First-principles data

compound, system, functional, remark, ground-state Bader charge of Hf [e], "Bader charge on Hf in the core-hole state, including the charge of the hole [e]"
"aminated monoclinic HfO2(001), with 3.8 bridging NH2 and 3.8 bridging OH per nm²", "surface Hf atom (bonded to 5 O and N, and to O of the adsorbate; 1.2 Å below the adsorbate-free surface's top heavy atom) beside adsorbed atomic O, coverage 0.95 per nm²", r2SCAN on r2SCAN+rVV10 geometries, "the surface is metastable, as it has a lower form; at best metastable, as a reacted form is lower; a bond of the surface opens", 2.58, 2.72